Computed values

RPBE//rev-vdW-DF2 gives the surface reaction SiCl2_ads → SiCl_ads + Cl_ads on single-crystal Mo(110) (remark: not checked against measurements) a reaction energy with each species adsorbed separately of -1.46 eV.
r2SCAN+rVV10//rev-vdW-DF2 predicts that breakdown of CHCHC already adsorbed on ruthenium (10-11) into CHC* and CH* (remark: not checked against measurements) has a reaction energy with each species adsorbed separately of -0.75 eV.